Calculated properties

## ScHI2 (space group R3m), +1.5% shear strain between [1-100] and [0001]
HSE03 results
theoretical band gap: 2.72 eV